Computed values

Formula	Space group	Case	Theory	Remark	Result
TaMo	Cmmm, No. 65	(100) surface, 11.2-Å-thick slab	r2SCAN	doubtful: it includes the strain energy of another functional's geometry	specific surface energy 3.5 J m-2
YSc₂N₃	P3̄m1, No. 164	V_Y⁰, periodic cell with 24 atoms	PBEsol	-	average nearest-neighbor outward relaxation at the defect site 0.135 Å; largest displacement of a host atom 0.139 Å
VAl₃O₆	R3, No. 146	-	vdW-DF-C09	-	maximum spin magnetic moment on a single atom 1.786 Bohr magnetons
ε-Cu3Sb	Pmmn	(100) surface, 8.6 Å film	PBE	-	theoretical band-gap energy 0.0 eV